First-principles data

compound & space group & case & method & α$_{HSE06}$(248 nm) [per μm] & electronic dielectric constant ε$_{∞}$ (HSE06, IPA) \\
\hline
Ca$_{2}$CuZn$_{2}$AsP$_{2}$ & P6$_{3}$mc & wavelength: 248 & HSE06 with independent particles & 116.18 & 9.25 \\